Simulation summary

crystal  case  theory  remark  result
amorphous 1:3:2 indium-gallium-zinc oxide  O atom (neighbours Ga at 1.87 Å (which has 4 O), Ga at 1.89 Å (4 O), Zn at 2.10 Å (4 O); 2.52 Å from the defect) at an O vacancy holding one H (charge -1; as H on metal; the missing O was bonded to 2 Ga and 1 Zn; nearest metals Zn at 1.2 Å, Ga at 1.8 Å, Ga at 2.2 Å, Zn at 3.1 Å and Zn at 3.6 Å)  r2SCAN meta-GGA  such values missed their lab check; a learned potential made the glass; metals trap two of the electrons, and in HSE06 such forms are almost never as stable as charge +1; includes a lasting rearrangement of the glass  C_Q (e²qQ/h) of ¹⁷O 6.31 MHz; quadrupole asymmetry parameter η 0.71
amorphous In-Zn oxide (In:Zn = 1:1)  O atom (bonded to 2 In and 1 Zn; 2.86 Å from the defect) at an O vacancy (charge 0; the missing O was bonded to 2 In and 1 Zn; nearest metals In at 1.7 Å, Zn at 2.0 Å, In at 2.2 Å, In at 3.1 Å and Zn at 3.8 Å)  r2SCAN meta-GGA  such values missed their lab check; a learned potential made the glass  C_Q (e²qQ/h) of ¹⁷O 5.82 MHz; quadrupole asymmetry parameter η 0.49
amorphous 2:1:1 indium-gallium-zinc oxide  O atom (bonded to 1 In, 1 Ga and 1 Zn at 1.92 to 2.08 Å), melt-quench model no. 3, without defects  HSE06 on r2SCAN geometries  such values missed their lab check; a learned potential made the glass  C_Q (e²qQ/h) of ¹⁷O 4.64 MHz
am-InGaZnO$_4$  O atom (bonded to 1 In, 2 Ga and 1 Zn; 2.75 Å from the defect) at an O vacancy holding one H (charge -1; as H on metal; the missing O was bonded to 1 In, 1 Ga and 1 Zn; nearest metals In at 1.5 Å, Ga at 1.6 Å, Ga at 2.6 Å, Ga at 3.5 Å and Ga at 3.6 Å)  LAK on r2SCAN geometries  such values missed their lab check; a learned potential made the glass; the structure isn't a minimum in HSE06; metals trap two of the electrons, and in HSE06 such forms are almost never as stable as charge +1  C_Q (e²qQ/h) of ¹⁷O 2.48 MHz
amorphous In-Ga-Zn oxide (In:Ga:Zn = 5:1:6)  O atom (bonded to 1 In, 1 Ga and 2 Zn; 3.32 Å from the defect) at an O vacancy holding two H (charge +2; as one H on metal and a hydroxyl; the missing O was bonded to 1 In and 3 Zn; nearest metals Zn at 1.8 Å, In at 2.0 Å, Zn at 2.4 Å, Zn at 2.4 Å and In at 3.6 Å)  r2SCAN meta-GGA  such values missed their lab check; a learned potential made the glass; includes a lasting rearrangement of the glass  C_Q (e²qQ/h) of ¹⁷O -3.16 MHz; quadrupole asymmetry parameter η 0.46
amorphous In-Ga mixed oxide with a molar In-to-Ga ratio of 1:1  O atom (bonded to 3 In and 1 Ga at 1.85 to 2.42 Å), melt-quench model no. 3, without defects  LAK on r2SCAN geometries  such values missed their lab check; a learned potential made the glass  C_Q (e²qQ/h) of ¹⁷O 2.78 MHz
amorphous 1:3:6 indium-gallium-zinc oxide  O atom (bonded to 4 Zn; 3.28 Å from the defect) at interstitial H (charge +1; as a hydroxyl; nearest metals Zn at 2.5 Å, Zn at 2.5 Å, In at 2.7 Å, Ga at 2.9 Å and Zn at 3.0 Å)  HSE06 on r2SCAN geometries  such values missed their lab check; a learned potential made the glass; the structure isn't a minimum in HSE06  C_Q (e²qQ/h) of ¹⁷O -2.49 MHz
amorphous 1:1:4 indium-gallium-zinc oxide  O atom (bonded to 2 In and 2 Zn; 2.70 Å from the defect) at interstitial H (charge -1; as H on metal; nearest metals Zn at 1.7 Å, In at 1.8 Å, Zn at 2.6 Å, Ga at 3.2 Å and Zn at 3.2 Å)  r2SCAN meta-GGA  such values missed their lab check; a learned potential made the glass; usually not the lowest form at this charge  C_Q (e²qQ/h) of ¹⁷O -2.79 MHz; quadrupole asymmetry parameter η 0.07
amorphous 4:2:3 indium-gallium-zinc oxide  O atom (bonded to 2 In and 2 Zn; 2.21 Å from the defect) at interstitial H (charge -1; as a hydroxyl; nearest metals Zn at 2.3 Å, Zn at 2.5 Å, Zn at 2.7 Å, In at 2.7 Å and In at 2.8 Å)  LAK on r2SCAN geometries  such values missed their lab check; a learned potential made the glass; it may ionize in a larger cell; metals trap two of the electrons, and in HSE06 such forms are almost never as stable as charge +1  C_Q (e²qQ/h) of ¹⁷O 2.95 MHz
am-In$_2$O$_3$  O atom (bonded to 3 In; 2.75 Å from the defect) at an O vacancy holding one H (charge +1; as H on metal; the missing O was bonded to 3 In; nearest metals In at 2.1 Å, In at 2.3 Å, In at 3.1 Å, In at 3.7 Å and In at 3.9 Å)  r2SCAN meta-GGA  such values missed their lab check; a learned potential made the glass; includes a lasting rearrangement of the glass  C_Q (e²qQ/h) of ¹⁷O 4.27 MHz; quadrupole asymmetry parameter η 0.58
amorphous 5:1:3 indium-gallium-zinc oxide  O atom (bonded to 3 In and 1 Zn; 2.81 Å from the defect) at interstitial H (charge -1; as a hydroxyl; nearest metals Ga at 2.4 Å, Ga at 2.5 Å, In at 2.6 Å, Zn at 3.0 Å and In at 3.1 Å)  HSE06 on r2SCAN geometries  such values missed their lab check; a learned potential made the glass; it may ionize in a larger cell; metals trap two of the electrons, and in HSE06 such forms are almost never as stable as charge +1; includes a lasting rearrangement of the glass  C_Q (e²qQ/h) of ¹⁷O 2.67 MHz
amorphous 2:1:2 indium-gallium-zinc oxide  O atom (bonded to 1 In, 1 Ga and 2 Zn; 2.50 Å from the defect) at interstitial H (charge -1; as H on metal; nearest metals Zn at 1.8 Å, In at 1.8 Å, Zn at 3.0 Å, Ga at 3.0 Å and In at 3.0 Å)  r2SCAN meta-GGA  such values missed their lab check; a learned potential made the glass; usually not the lowest form at this charge; includes a lasting rearrangement of the glass  C_Q (e²qQ/h) of ¹⁷O 3.17 MHz; quadrupole asymmetry parameter η 0.70